Computed values

According to r2SCAN-D4//ωB97X-D3(BJ), the prereaction complex for HfCl4(g) + Si(OCH3)(OSiH3)3(g) → Hf(CH3O)Cl3(g) + SiCl(OSiH3)3(g) (singlet; second reactant: a molecular model of a methoxy group; surface modeled: silica) (remark: not checked against measurements) has an enthalpy at 298 K relative to the separated reactants of -83.0 kJ/mol.